Calculated properties

- (0001) surface of β-Si3N4 terminated by OH (6.0 nm⁻²) and NH (6.0 nm⁻²), etch step (*N)2(*NH)SiF + HF(g) → (*N)(*NH)SiF2 + *NH (HF breaking the Si-N back bond (to *N), with a neighbouring group of the surface as the proton's relay), 1.50 nm² cell: r2SCAN+rVV10 (remark: the surface is metastable, as it has a lower form; charges from the smooth valence density) sum of the Bader charges of the atoms from the gas phase (products adsorbed) -0.22 e
- α-cristobalite SiO2(101) with 4.9 × 10¹⁴ NH2 cm⁻², etch step (*O)2SiF2 + H2O(g) → (*O)SiF2(OH) + *OH (H2O breaking the Si-O back bond; once the site has reacted with 1 HF), 1.63 nm² cell: r2SCAN+rVV10 (remark: the surface is metastable, as it has a lower form; charges from the smooth valence density) sum of the Bader charges of the atoms from the gas phase (products adsorbed) -0.13 e
- clean rutile SnO2(110) surface, etch step *SnF + HF(g) → *SnF-F + H (on 1 O) (HF splitting its H-F bond; once the site has reacted with 1 HF), 1.29 nm² cell: r2SCAN+rVV10 (remark: sensitive to the slab's thickness; charges from the smooth valence density) sum of the Bader charges of the atoms from the gas phase at the TS -0.07 e, sum of the Bader charges of the atoms from the gas phase (products adsorbed) -0.04 e
- clean m-ZrO2(-111), reaction ZnEt2 → ZnEt* + Et* (dissociative adsorption), 1.33 nm² cell: r2SCAN+rVV10 (remark: the saddle may be that of another motion; charges from the smooth valence density) summed Bader charge of the atoms from the gas phase at the TS 0.10 e
- GaN(10-10) with all outermost Ga and N atoms singly capped by F and H respectively, etch step *GaF + *NH + HF(g) → *GaF-F + *NH-H (HF splitting its H-F bond over GaF and NH), 0.99 nm² cell: r2SCAN+rVV10 (remark: charges from the smooth valence density) sum of the Bader charges of the atoms from the gas phase at the TS -0.13 e, sum of the Bader charges of the atoms from the gas phase (products adsorbed) -0.20 e